First-principles data

- AlC₂O₃ [C2/m, monoclinic]: HSE06 theoretical band gap 3.84 eV